Calculated properties

With harmonic transition-state theory on optB88-vdW//rev-vdW-DF2, we obtain for the reaction Rh(acac)(CO)2* → Rh(acac)(CO)* + CO* on Rh(111) precovered with 3.8 CO per nm² (1.57 nm² cell, acac: acetylacetonate) (remark: the same calculation in rev-vdW-DF2 missed its lab check on clean surfaces' barriers; may be too fast, as any rise to the separated fragments isn't counted) a log10 of the forward rate constant in s⁻¹ (200 °C) of 9.7, a log10 of the forward rate constant in s⁻¹ (300 °C) of 10.2, a log10 of the forward rate constant in s⁻¹ (400 °C) of 10.6 and a log10 of the reaction probability per collision from the gas (300 °C, if the layer doesn't block it) of 0.0.
With harmonic transition-state theory on RPBE//rev-vdW-DF2, we obtain for CH₃OH* dissociation into CH₃* and OH* on Ir(111) with 3.9 preadsorbed CO per nm² (surface cell area 1.03 nm²) (remark: the reactant is unbound in this method, so this means little) a log10 of the forward rate constant in s⁻¹ (200 °C) of -8.7, a log10 of the forward rate constant in s⁻¹ (300 °C) of -4.8 and a log10 of the forward rate constant in s⁻¹ (400 °C) of -2.1.
Calculations on Zn(C₂H₅)₂* to Zn(C₂H₅)* + C₂H₅* conversion on an acac-precovered Mo(110) surface (2.3 acac per nm²) (1.75 nm² cell, acac: acetylacetonate) with harmonic transition-state theory on rev-vdW-DF2 (remark: this method missed its lab check on clean surfaces' barriers; it may split as it lands; the layer has a lower arrangement that the search missed; may be too fast, as any rise to the separated fragments isn't counted) yield a log10 of the forward rate constant in s⁻¹ (200 °C) of 11.1, a log10 of the forward rate constant in s⁻¹ (300 °C) of 11.6 and a log10 of the forward rate constant in s⁻¹ (400 °C) of 11.9.